First-principles data

| Formula | Symmetry | Theory | Interband ε2 (0.5 eV) | Interband ε2 (0.75 eV) | Interband ε2 (1 eV) | Interband ε2 (1.25 eV) | Interband ε2 (1.5 eV) | Interband ε2 (2 eV) |
|---|---|---|---|---|---|---|---|---|
| Pd4PtCu3 | #51 | DFT (r2SCAN) | 135 | 84 | 56 | 39 | 29 | 19 |